Computed values

* p(2×1)-O/W(110) (0.5 ML, threefold hollow), C atom (in C6H18HfN3; bonded to 3 H and N; one of 6 alike) of the adsorbed product of the step Hf(NMe2)4 → Hf(NMe2)3* + NMe2*, adsorption density 0.88 nm⁻²: r²SCAN ΔSCF on r²SCAN+rVV10 geometries (remark: its lab check passed, but had no case like this; the product may have lower forms) C 1s core-level binding energy relative to EF (calibrated against one experimental peak) 285.30 eV